Computed values

Task: estimate the a mean-field microkinetic model on optB88-vdW//rev-vdW-DF2 (worse than guessing on published processes) result for thermal ALD of WSi2 on Si-terminated tetragonal WSi2(112) using WBr5 and then Si3H8 (doses: 10 Pa for 2 s then 100 Pa for 10 s, with 5 s purges) (remark: this model missed its lab check; growth from the precursor alone may be false; some by-products' volatility is assumed; saturation is unsure, as dense layers rebuild the surface; etching; that may be false, as this functional puts deposition too far uphill; the amount may depend on the film's assumed reach).
Answer: net Si GPC at 400 °C -2.8 atoms/nm² and net W GPC at 400 °C -1.4 atoms/nm²

Q: What does a mean-field microkinetic model on RPBE//rev-vdW-DF2 (worse than guessing on published processes) give for thermal ALD of TiSi2 on Si-terminated C54-TiSi2(111) from Ti(CH3)2Cp2, then Si2H6 (doses: 10 Pa for 2 s then 100 Pa for 10 s, with 5 s purges) (remark: this model missed its lab check; the model has no sink for the precursor's carbon, so any that stays limits growth; saturation is unsure, as dense layers rebuild the surface; no growth of TiSi2; that may be false, as this functional puts deposition too far uphill)?
A: The net Si GPC at 400 °C is 0.00 atoms/nm² and the net Ti GPC at 400 °C is 0.00 atoms/nm².

Task: estimate the a mean-field microkinetic model on r²SCAN+rVV10//rev-vdW-DF2 (worse than guessing on published processes) result for thermal ALD of TaSi2 on Si-terminated TaSi2(10-12) using Ta(CH3)3Cl2 and then SiH4 (doses: 10 Pa for 2 s then 100 Pa for 10 s, with 5 s purges) (remark: this model missed its lab check; the model has no sink for the precursor's carbon, so any that stays limits growth; saturation is unsure, as dense layers rebuild the surface; no growth of TaSi2, with solid SiC favoured; that may be false, as this functional puts deposition too far uphill; not yet steady).
Answer: net Si GPC at 300 °C 0.011 atoms/nm², net Ta GPC at 300 °C 0.0052 atoms/nm², net Si GPC at 400 °C 0.00 atoms/nm² and net Ta GPC at 400 °C 0.00 atoms/nm²